Calculated properties

| Crystal | Symmetry | Case | Method | Remark | Result | measured |
|---|---|---|---|---|---|---|
| LiAuTa2O6 | R3 | lattice fixed to that of LiAgTa2O6 | WC | - | electron effective mass m* 1.52 m_0 | - |
| FeCrSi2 | P21 | uniaxially strained by +3% along [100] | RPBE | - | DOS near E_F (about ±0.2 eV) 0.869 states/eV per atom; degree of spin polarisation around E_F -8.13 %; largest local magnetic moment (spin contribution) 0.522 μB | - |
| CsAuSe | Cmcm | +1.2% uniaxial strain along [100] | GGA-PBE | - | calculated E_gap 1.69 eV | - |
| Bi5Sb3Te12 | Pm | - | r2SCAN meta-GGA | - | E_form -0.18 eV atom⁻¹ | - |
| Cd3Zn2S3Se2 | R3m | -4.5% uniaxial strain along [1-100] | GGA-PBEsol | - | lattice constant a 3.953 Å; c lattice constant 50.36 Å; calculated density 5.113 g/cm3; mean nearest-neighbor separation 2.412 Å; shortest Se–neighbor distance in the first coordination shell 2.439 Å; longest Se bond length in the first coordination shell 2.623 Å | - |
| WTaS3Se | P3m1 | - | PBE+D3(BJ) | - | calculated density 8.004 g/cm3; mean nearest-neighbor separation 2.458 Å; lattice constant a 3.259 Å; c lattice constant 12.18 Å; ⟨d⟩ from the Ta site to its 6 NNs 2.457 Å | - |
| ordered Ge0.75Si0.25O2 | P2 | under biaxial strain of +1% in the (001) plane | GLLB-SC | - | electron effective mass m* 0.31 m_0 | - |
| tetragonal trizinc diphosphide | - | uniaxially strained by -2% along [110] | HSE06@PBE | - | calculated E_gap 1.01 eV | unstrained Zn3P2 (P42/nmc): band gap 1.5 eV (300 K, direct) |
| Mn2PI | P-6m2 | - | PW91 | not the ground state | E_form -0.16 eV atom⁻¹ | - |
| GeSi5N8 | Pm | -3.6% biaxial strain in the (100) plane | GGA-PBEsol | - | longest Ge bond length in the first coordination shell 1.826 Å; ε_⊥ (normal to the (100) plane) 2.753 % | - |
| Pb2HfZrO6 | I4mm | under biaxial strain of -1% in the (110) plane | PW91 | - | calculated E_gap 2.21 eV | - |
| rock salt silver monofluoride | Fm-3m | - | TPSS | doubtful | DOS near E_F (about ±0.2 eV) 0.191 states/eV per atom | - |
| ZrTiCu2 | Cm | +0.5% uniaxial strain along [001] | DFT-LDA | - | net magnetization 0.00 Bohr magnetons per atom | - |
| NaSn5 | P-421m | - | GGA-PBEsol | - | DOS near E_F (about ±0.4 eV) 0.252 states/eV per atom | - |
| Ga2Al2AsSb3 | Pm | - | GGA-PBEsol | - | calculated density 4.795 g/cm3; mean nearest-neighbor separation 2.567 Å; lattice constant a 7.004 Å; b-axis lattice constant 4.253 Å; c lattice constant 7.366 Å; conventional unit-cell parameter β 90.03 deg | - |
| GeBi4Te7 | P-3m1 | - | optB88-vdW | - | volume 34.3 Å³ per atom | - |
| BaSrZrTiO6 | Pmm2 | - | r2SCAN meta-GGA | doubtful | shortest O–neighbor distance in the first coordination shell 1.811 Å | - |
| IrAl5 | R-3c | -1.6% biaxial strain in the (0001) plane | RPBE | - | DOS near E_F (about ±0.4 eV) 0.392 states/eV per atom; strain energy per atom 6.490 meV atom⁻¹; mean in-plane stress σ_∥ (positive = tensile) -4.518 GPa | - |
| ordered InSe0.625S0.375 | Cm | - | DFT-LDA | - | calculated smallest direct gap 0.394 eV | - |
| Sn2CS2 | I4/mmm | - | DFT-LDA | - | E_form 0.53 eV atom⁻¹ | - |
| hexagonal WC | P-6m2 | +1.5% biaxial strain in the (0001) plane | GGA-PBEsol | - | DOS near E_F (about ±0.2 eV) 0.162 states/eV per atom; mean Fermi speed 5.034 10⁵ m/s; strain energy per atom 12.93 meV atom⁻¹; mean in-plane stress σ_∥ (positive = tensile) 12.88 GPa | - |
| CrTiCN | R3m | lattice fixed to that of VTiCN | GGA-PBEsol | doubtful | DOS near E_F (about ±0.2 eV) 0.709 states/eV per atom | - |
| Ge2SiN4 | Cc | -1.5% biaxial strain in the (001) plane | r2SCAN meta-GGA | - | calculated E_gap 3.24 eV | - |
| VMnAlC | P3m1 | ordering with P3m1 symmetry, 33% of pairs unlike | MACE-MPA-0 (machine-learned potential) | - | arithmetic mean of the Voigt and Reuss shear moduli 98.58 GPa; Hill-averaged Young's modulus 246.7 GPa; Γ-point frequency of the computational cell's topmost phonon branch 551.4 cm^-1; total energy with respect to the P-6m2-ordered phase -11.98 meV atom⁻¹ | - |